oxygen vacancy with incorporated hydrogen near the interface between amorphous Hf0.5Zr0.5O2 and the amorphous SiO2 beneath it, a-Hf0.5Zr0.5O2 side of interface 1, d = 1.2 Å by HSE06 hybrid DFT (remark: one site in one model; shallow levels aren't counted; the passivant doesn't stay bonded at the defect; includes a wider rearrangement of the stack) -> stable charge with the Fermi level at the VBM of amorphous Hf0.5Zr0.5O2 3 e, stable charge with the Fermi level at the CBM of amorphous Hf0.5Zr0.5O2 1 e